Calculated properties

According to r²SCAN, a free-standing 1.19 nm diameter [0001] nanowire of Ni2Al3 (P-3m1) (40 atoms per unit cell, composition Al24Ni16) (remark: not checked against measurements) has a formation energy per atom relative to the parent bulk crystal at 0 K of 0.574 eV/atom and an excess energy per unit nominal surface area at 0 K of 2.03 J m-2.
At the RPBE on rescaled r2SCAN geometries level, a free-standing 0.78 nm diameter [110] nanowire of tantalum nitride (Fm-3m) (14 atoms per unit cell, composition Ta7N7) (remark: not checked against measurements) shows a formation energy per atom relative to the parent bulk crystal at 0 K of 0.554 eV/atom and an excess energy per unit nominal surface area at 0 K of 1.60 J m-2.
At the RPBE on rescaled r2SCAN geometries level, a free-standing 0.21 nm thick (100) film of ditungsten nitride (I41/amd) (1 monolayer) (remark: not checked against measurements) shows a formation energy per atom relative to the parent bulk crystal at 0 K of 1.635 eV/atom and an excess energy per unit nominal surface area at 0 K of 2.29 J m-2.
According to PBEsol on rescaled r2SCAN geometries, a free-standing 0.8 nm thick (10-10) film of Pd2Al3 (P-3m1) (7 atomic layers, both faces Al-terminated) (remark: not checked against measurements) has an energy per atom relative to the bulk crystal at 0 K (excess atoms referenced to Al metal) of 0.367 eV/atom and a 0 K surface excess energy per nominal area with a metallic Al reservoir for off-stoichiometric atoms of 1.49 J m-2.
According to r²SCAN, a free-standing 0.67 nm thick (0001) film of rhenium (P63/mmc) (3-layer slab) (remark: not checked against measurements) has a formation energy per atom relative to the parent bulk crystal at 0 K of 0.830 eV/atom and an excess energy per unit nominal surface area at 0 K of 3.03 J m-2.
At the RPBE on rescaled r2SCAN geometries level, a free-standing 0.71 nm thick (001) film of Ru2Al3 (I4/mmm) (5-atomic-layer slab, Al-terminated on both sides, unrelaxed spacing of 1.26 Å to the subsurface Ru layer) (remark: not checked against measurements) shows a formation energy per atom relative to the parent bulk crystal at 0 K of 0.304 eV/atom and an excess energy per unit nominal surface area at 0 K of 1.26 J m-2.
According to RPBE on rescaled r2SCAN geometries, a free-standing 0.6 nm diameter [010] nanowire of Cu3Al (Pmmn) (12-atom periodic unit of composition Al3Cu9, a shorter than b) (remark: not checked against measurements; partly reconstructed from the ideal cut) has a formation energy per atom relative to the parent bulk crystal at 0 K of 0.680 eV/atom and an excess energy per unit nominal surface area at 0 K of 1.29 J m-2.
According to r²SCAN, a free-standing 1.16 nm thick (111) film of tantalum carbide (Fm-3m) (9-layer slab, Ta-terminated on both sides) (remark: not checked against measurements) has an energy per atom relative to the bulk crystal at 0 K (excess atoms referenced to Ta metal) of 0.245 eV/atom and a 0 K surface excess energy per nominal area with a metallic Ta reservoir for off-stoichiometric atoms of 2.04 J m-2.
At the RPBE on rescaled r2SCAN geometries level, a free-standing 0.7 nm thick (001) film of diplatinum silicide (I4/mmm) (5-layer slab, Si-terminated on both sides) (remark: not checked against measurements) shows an excess energy with respect to bulk at 0 K with diamond-cubic silicon as the reference for surplus atoms of 0.250 eV/atom and an E_excess/A_nominal at 0 K (surplus atoms vs. diamond Si) of 0.88 J m-2.
According to RPBE on rescaled r2SCAN geometries, a free-standing 1.82 nm thick (110) film of titanium disilicide (Cmcm) (32 atomic planes thick, silicon outermost on each side, initially 0.40 Å from the silicon plane beneath) (remark: not checked against measurements) has an excess energy with respect to bulk at 0 K with diamond-cubic silicon as the reference for surplus atoms of 0.152 eV/atom and an E_excess/A_nominal at 0 K (surplus atoms vs. diamond Si) of 1.54 J m-2.
According to RPBE on rescaled r2SCAN geometries, a free-standing 1.14 nm diameter [110] nanowire of titanium aluminide (P4/mmm) (indices of the four-atom cell, 18 atoms per repeat, Al9Ti9) (remark: not checked against measurements) has a formation energy per atom relative to the parent bulk crystal at 0 K of 0.644 eV/atom and an excess energy per unit nominal surface area at 0 K of 1.80 J m-2.
At the r²SCAN level, a free-standing 2.88 nm thick (001) film of Al3Hf (I4/mmm) (Al3Ti-type (D022), 13 atomic planes, Al-terminated top and bottom) (remark: not checked against measurements) shows an energy per atom relative to the bulk crystal at 0 K (excess atoms referenced to Al metal) of 0.100 eV/atom and a 0 K surface excess energy per nominal area with a metallic Al reservoir for off-stoichiometric atoms of 1.36 J m-2.
According to r²SCAN, a free-standing 0.45 nm diameter [0001] nanowire of Al3Ir (P63/mmc) (8 atoms per unit cell, composition Al6Ir2) (remark: not checked against measurements; partly reconstructed from the ideal cut; magnetic here, unlike the bulk, perhaps spuriously) has a formation energy per atom relative to the parent bulk crystal at 0 K of 1.609 eV/atom and an excess energy per unit nominal surface area at 0 K of 1.89 J m-2.
According to RPBE on rescaled r2SCAN geometries, a free-standing 4.8 nm thick (110) film of copper dialuminide (I4/mcm) (45 atomic planes thick, aluminum outermost on each side, initially 1.35 Å from the aluminum plane beneath) (remark: not checked against measurements) has an energy per atom relative to the bulk crystal at 0 K (excess atoms referenced to Al metal) of 0.038 eV/atom and a 0 K surface excess energy per nominal area with a metallic Al reservoir for off-stoichiometric atoms of 0.97 J m-2.
At the PBEsol on rescaled r2SCAN geometries level, a free-standing 1.13 nm thick (110) film of ZrN (Fm-3m) (7 atomic layers) (remark: not checked against measurements) shows a formation energy per atom relative to the parent bulk crystal at 0 K of 0.384 eV/atom and an excess energy per unit nominal surface area at 0 K of 2.94 J m-2.
According to r²SCAN, a free-standing 0.64 nm diameter [110] nanowire of trimolybdenum silicide (Pm-3n) (15 atoms per unit cell, composition Mo11Si4) (remark: not checked against measurements; magnetic here, unlike the bulk, perhaps spuriously) has an excess energy with respect to bulk at 0 K with diamond-cubic silicon as the reference for surplus atoms of 1.716 eV/atom and an E_excess/A_nominal at 0 K (surplus atoms vs. diamond Si) of 2.99 J m-2.